Calculated properties

amorphous In-Ga-Zn-O (In:Ga:Zn = 1:1:4), O atom (neighbours Ga at 1.82 Å (which has 4 O), Zn at 1.98 Å (4 O), Zn at 1.99 Å (4 O); 2.93 Å from the defect) at an O vacancy with one H 3.8 Å away (charge -1; as H on metal; the missing O was bonded to 1 In, 1 Ga and 2 Zn; the metals nearest to the vacant site are Zn at 1.6 Å, In at 1.6 Å, Zn at 2.1 Å, Zn at 2.4 Å and Ga at 2.9 Å) by r2SCAN (remark: such values missed their lab check; a learned potential made the glass; it may ionize in a larger cell; metals trap two of the electrons, and in HSE06 such forms are almost never as stable as charge +1; the sign means little, as η is near 1) -> quadrupole coupling C_Q of ¹⁷O -3.50 MHz, field-gradient asymmetry η 0.96
subsurface B interstitial at the Si-terminated PtSi(011) surface, lattice setting b < a < c, 1.3 × 10¹⁴ B atoms/cm², most stable site at depth 2.37–4.73 Å by rev-vdW-DF2 (remark: a host atom moved far off its site) -> largest displacement of a host atom 1.41 Å, strain energy of the host lattice 2.50 eV
CoSi2 (Fm-3m, No. 225), randomly placed Al atoms on Si sites, 18% of Si sites, equivalent to 12.1 per 100 total lattice sites by PBEsol -> root-mean-square displacement of the atoms from their lattice sites 0.05 Å, largest principal strain against the perfect crystal at equal volume (in any cell, uncertain by up to 2 points) 0.2 %
thermal ALD cycle Mo(C6H6)2 / purge / O3 / purge for Mo on Mo(110), doses: 10 Pa for 2 s then 100 Pa for 10 s, with 5 s purges by a mean-field microkinetic model on rev-vdW-DF2 (worse than guessing on published processes) (remark: this model missed its lab check; the model has no sink for the precursor's carbon, so any that stays limits growth; saturation is unsure, as dense layers rebuild the surface; unlimited, CVD-like growth from an endless supply of gas, with solid C favoured; the precursor alone deposits more if its residues can form a compound) -> net Mo growth per cycle (400 °C) 54 atoms/nm²
the reaction H2O* → OH* + H* on Hf/N-terminated HfN(100) by RPBE//rev-vdW-DF2 (remark: not checked against measurements) -> reaction energy (each species adsorbed separately) -1.49 eV
hydroxyl-covered (0001) face of alpha-Al2O3 with 15.3 bridged OH groups/nm², band of the bend of OH bonded to two Al (mixed with the Al-O stretch of O bonded to two Al and Zn; the 3rd highest in wavenumber of 4 such; 4 modes per cell) at the reacting site after the step O-SiMe3* + ZnEt2 → O-ZnEt* + SiMe3Et (earlier: SiMe3(NMe2) binds at O-H and loses NMe2 as HNMe2), in-plane cell area of 1.4 nm² by PBEsol (remark: such values missed their lab check in r2SCAN+rVV10; another conformer than in r2SCAN+rVV10; the product may have lower forms; less sure, as it couples to atoms that were held) -> harmonic wavenumber (intensity-weighted mean) 779 cm-1
Pd on Ta's site in amorphous Ta50N32O18, mean over sites by r2SCAN (remark: not checked against measurements; a learned potential made the glass; some hops end in hardly any well; sites were chosen for an easy hop of the host's atom) -> barrier to hop into a neighbouring Ta vacancy 1.93 eV
2H-WSe2, nitrogen dopant on a selenium site paired with a niobium dopant on a tungsten site, 2H polytype, at the measured lattice, charge -1, Cs symmetry, local vibrational mode: the 3rd highest of 3 by r2SCAN -> share of the mode's kinetic energy (on the defect's N) 0.94, share of the mode's kinetic energy (on a Nb 2.05 Å from the defect's N) 0.04, angle of the motion from the c axis (for the defect's N) 63 degrees